First-principles data

DFT-PBEsol run on ZB InAs, P dopant on an As site (PAs), electrically neutral (remark: the host's gap nearly or wholly closes in this functional) finished: stretching force constant between phosphorus and each of its 4 nearest indium atoms = 5.1 eV/Å²
DFT-PBEsol run on hexagonal InN, P dopant on a N site (PN), electrically neutral (remark: the host's gap nearly or wholly closes in this functional) finished: stretching force constant between phosphorus and each of its 3 nearest indium atoms = 9.1 eV/Å², bond-stretching force constant k between P and its 4th closest In atom = 8.1 eV/Å²